Computed values

intermetallic Ag₂Zn₅Al (space group Pbam) by WC (remark: doubtful: it includes the strain energy of another functional's geometry) => energy per atom referenced to the I4/mmm structure -0.52 meV atom⁻¹
rock-salt SnTe (space group Fm-3m) by DFT (r2SCAN) => energy per atom referenced to the I4/mmm structure -55.06 meV atom⁻¹
NbSn (space group Pm-3m) by PET-OMat-S (machine-learned potential) => energy per atom referenced to the I4/mmm structure 143.9 meV atom⁻¹
CaO2 (space group I41/amd) by MACE-MPA-0 (machine-learned potential) => energy per atom referenced to the I4/mmm structure 518.3 meV atom⁻¹
intermetallic SrNi₂Ga₂ (space group P4/nmm) by OFR2 (remark: doubtful: it includes the strain energy of another functional's geometry) => energy per atom referenced to the I4/mmm structure 6.91 meV atom⁻¹
indium (space group Fm3̄m) by RPA@r2SCAN => energy per atom referenced to the I4/mmm structure -1.11 meV atom⁻¹
PdCu₂Si (palladium copper silicide) (space group P4/mmm) by RPA@r2SCAN => energy per atom referenced to the I4/mmm structure 17.25 meV atom⁻¹
intermetallic Mg₂ZrCu (space group P4/mmm) by hybrid DFT (HSE06) (remark: doubtful: it includes the strain energy of another functional's geometry) => energy per atom referenced to the I4/mmm structure 77.61 meV atom⁻¹
calcium carbide (space group P1̄), initialized in form 2 of P1̄ by DFT (PBEsol) => energy per atom referenced to the I4/mmm structure 1.99 meV atom⁻¹
intermetallic V₂Al (space group I4/mcm) by RPA@r2SCAN (remark: doubtful: it includes the strain energy of another functional's geometry) => energy per atom referenced to the I4/mmm structure 224.4 meV atom⁻¹
intermetallic Ag₇Ni₂ (space group I4/mmm), optimized from an Immm cell by EAM (force field) => energy per atom referenced to the I4/mmm structure -33.41 meV atom⁻¹
intermetallic CrFe₂Ru (space group I4̄m2) by RPA@PBEsol (remark: doubtful: it includes the strain energy of another functional's geometry) => energy per atom referenced to the I4/mmm structure -9.15 meV atom⁻¹
intermetallic La₂TbAg (space group Imm2) by MACE-MPA-0 (machine-learned potential) (remark: not the ground state) => energy per atom referenced to the I4/mmm structure 17.74 meV atom⁻¹